Calculated properties

PET-MAD-S 1.6 (machine-learned potential) gives Mg3Zr4 in I4/mmm a V/N of 23.2 A^3/atom.
HISS+SOC predicts that a Sc dopant on a Hf site (Sc_Hf) (site 4 of 4) in ordered Hf0.875Ti0.125C in C2/m (14.3% Sc doping) has a density of electronic states g(E) within roughly 0.4 eV on either side of the Fermi level of 0.160 states/eV per atom.
r2SCAN+SOC predicts that the (110) surface of Sc4PtIn3 in P4/mmm (11.4 Å film) (remark: doubtful: it includes the strain energy of another functional's geometry) has a surface energy of 1.04 J/m^2.
TASK predicts that the Pd8CuSi2(001) surface in Immm (slab thickness = 5.7 Å) has a workfunction of 4.82 eV.
r2SCAN meta-GGA predicts that the (111) surface of vacancy-ordered double perovskite Rb2ZrCl6 in Fm-3m (5.8 Å film) has an electron affinity of 3.12 eV.
PBEsol+D3(BJ)+SOC gives a nanosheet of ordered GaSe0.5S0.5 in R3m (1-layer-thick film) (remark: doubtful) an electron affinity of 3.67 eV.
BEEF-vdW predicts that a neutral As-on-Gd antisite defect (As_Gd) in GdZnAsO in P4/nmm (32-atom supercell) has a total spin magnetic moment of the cell of 49 μ_B and a maximum atom-resolved spin moment of 6.733 μ_B.
DFT (PBEsol) predicts that an In dopant on a Pb site (In_Pb) in RbPb2Br5 in Fmmm (substituted fraction x = 1/8) has a total spin magnetic moment of the cell of 1 μ_B and a maximum atom-resolved spin moment of 0.323 μ_B.
optPBE-vdW predicts that an Au dopant on a Ni site (Au_Ni) (site 2 of 3) in Ni8In2Bi in P4/mmm (substituted fraction x = 1/32) (remark: doubtful: it includes the strain energy of another functional's geometry) has a ΔE_sub of 0.13 eV.
DFT (PBEsol) predicts that a neutral Ge vacancy (V_Ge) (site 1 of 3) in Pd2Ni12Ge7 in P-6 (42-atom supercell) has a density of electronic states g(E) within roughly 0.4 eV on either side of the Fermi level of 0.646 states/eV per atom.
HSE06+D3 gives a sheet of NaH3O2 in Pbca (2 layers) a cleavage energy E_cl of 0.42 J/m^2.
r2SCAN meta-GGA gives Ni substituting for Si (10-fold site) in RuIr3Si2 in Pmc21 (25% Ni) a density of electronic states g(E) within roughly 0.4 eV on either side of the Fermi level of 0.736 states/eV per atom.
evGW0@r2SCAN predicts that SrV2O6 in C2/m has a computed band gap of 4.64 eV.
r2SCAN meta-GGA predicts that a Li dopant on an Ag site (Li_Ag) in La2NiAgZn in P2_1/m (12.5% Li doping) has a unit-cell edge length a of 7.331 angstrom, a b lattice parameter of 4.570 angstrom, a unit-cell edge length c of 7.623 angstrom, an average distance from the impurity site to the 3 nearest atoms of 2.702 angstrom and a relative change in mean atomic volume of 0.220 %.
HSE06 hybrid DFT predicts that the (11-20) surface of SrMnTeO6 in P312 (10.2 Å film) has a net spin moment of 0.33 Bohr magnetons per atom.
r2SCAN meta-GGA predicts that a Cl dopant on a Se site (Cl_Se) in a sheet of Mo2SSeTe2 (substituted fraction x = 1/6) (remark: doubtful) has a ΔE_sub of 0.78 eV.